{"compound": "Li6UO6", "space_group": "R-3m, No. 166", "method": "hybrid DFT (HSE06)", "calculated widest band gap in the vicinity of the Fermi level [eV]": 4.106, "calculated E_gap (HOMO-LUMO) [eV]": 4.106}
{"compound": "Ba2Sr2CuAgSb2", "space_group": "P-4m2, No. 115", "method": "DFT (r2SCAN)", "mean atomic volume [Å³ per atom]": 33.3}
{"compound": "MgCd3SeTe3", "space_group": "P3m1", "method": "hybrid DFT (HSE06)", "lattice parameter a [Å]": 4.551, "unit-cell parameter c [Å]": 14.86, "density ρ [g/cm3]": 5.128, "mean nearest-neighbour distance [Å]": 2.759, "shortest interatomic distance d_min [Å]": 2.664}
{"compound": "SrOs2O6(10-11) surface", "space_group": "P-31m, No. 162", "system": "13.6 Å film", "method": "vdW-DF3-opt2", "work function Φ [eV]": 4.51}
{"compound": "AcCN2F", "space_group": "P21/m, No. 11", "system": "neutral V_F, 40-atom cell", "method": "DFT (r2SCAN)", "total magnetic moment per cell [Bohr magnetons]": 1, "largest atomic spin magnetic moment [Bohr magnetons]": 0.052}
{"compound": "Ti2SiMoC4", "space_group": "P3m1, No. 156", "method": "MS-B86bl", "density of states N(E) averaged over approximately EF ± 0.4 eV [states/eV per atom]": 0.374}
{"compound": "LiFeAl2O6", "space_group": "C2/m, No. 12", "method": "hybrid DFT (HSE06)", "remark": "not the ground state", "calculated widest band gap in the vicinity of the Fermi level [eV]": 2.669, "calculated E_gap (HOMO-LUMO) [eV]": 2.669, "largest atomic spin magnetic moment [Bohr magnetons]": 2.848}
{"compound": "MgPtGa3", "space_group": "I4mm, No. 107", "system": "Li_Mg, 11.1% Li", "method": "DFT (r2SCAN)", "lattice parameter a [Å]": 3.829, "unit-cell parameter c [Å]": 12.03, "⟨dNN⟩ (dopant site, 12-fold coordination) [Å]": 3.064, "volume change per atom [%]": -0.030}
{"compound": "Cs2NbCl4Br2", "space_group": "I4/mmm, No. 139", "method": "DFT-PBEsol", "mean atomic volume [Å³ per atom]": 30.9}
{"compound": "Ti4InSbN2", "space_group": "P-6m2, No. 187", "system": "neutral In_Sb, 32-atom cell", "method": "DFT (r2SCAN)", "density of states N(E) averaged over approximately EF ± 0.4 eV [states/eV per atom]": 0.594}
{"compound": "BaAg4Sb2", "space_group": "P42/mnm", "system": "(100) surface, 12.7 Å film", "method": "MS-B86bl", "remark": "doubtful: it includes the strain energy of another functional's geometry", "γ_surf [J/m^2]": 0.43}
{"compound": "SrNi4Sn2", "space_group": "I4/mcm", "method": "DFT (r2SCAN)", "mean atomic volume [Å³ per atom]": 16.9}